Calculated properties

- NaRhSe2 (sodium rhodium selenide) (R-3m, rhombohedral), (11-20) face, film thickness 3.8 Å: TM (remark: doubtful: it includes the strain energy of another functional's geometry) surface energy 0.81 J/m2